## I$_{3}$La (space group P-62m)
DFT (PBEsol) results
calculated density: 3.68 g cm⁻³
observed: I3La (orthorhombic, Cmcm): density = 5.6 g/cm³ (298 K)

## BaLu$_{2}$O$_{4}$ (space group Pnma)
r2SCAN meta-GGA results
atomic volume: 14.8 Å³/atom

## O$_{6}$RaSr$_{2}$W (space group R3m)
r2SCAN meta-GGA results
calculated band-gap energy: 3.29 eV

## CrCu$_{2}$FeO$_{4}$ (space group P2/m)
r2SCAN+U results
energy difference ΔE = E(AFM) − E(FM) with both states in the same structure: -19.9 meV per magnetic atom
Δ(E_↑↓ − E_↑↑) per 1% increase in cell volume: 1.46 meV per magnetic atom
excess volume ΔV/V of the FM configuration over the antiparallel configuration: 0.33 %
local moment size ratio m$_{FM}$/m$_{AFM}$: 1.00
relative decrease in the AFM stabilization energy for a 1% volume expansion: 7.3 %
stabilisation energy of antiparallel over parallel spin order on the same fixed structure: 20 meV per magnetic atom

## Li5Mn6N6 (space group I4/mmm)
r2SCAN meta-GGA results
calculated density: 3.82 g cm⁻³
energy relative to competing phases: 109 meV/atom
cohesive energy: 3.79 eV atom⁻¹
N(E$_{F}$): 0.35 per eV per atom

## Na3VO4 (space group P63mc)
r2SCAN meta-GGA results
calculated band-gap energy: 4.45 eV

## H$_{6}$MoO$_{6}$Rh (space group R3)
r2SCAN+U+rVV10 results
formation energy from the elements: -1.22 eV atom⁻¹

## FeRu$_{2}$Si$_{2}$ (space group C2/m)
DFT (PBE) results
calculated density: 8.44 g cm⁻³
energy relative to competing phases: 37 meV/atom
cohesive energy: 5.98 eV atom⁻¹
N(E$_{F}$): 0.27 per eV per atom